Computed values

Crystal & Space group & Case & Functional & Film thickness t between the outermost non-hydrogen atom centers [Å] & Minimum interatomic distance excluding H atoms [Å] \\
\hline
Sn2SiGe3 & Cm & (010) surface, 4.2 Å film, hydrogen-capped & GGA-PBEsol & 2.280 & 2.392 \\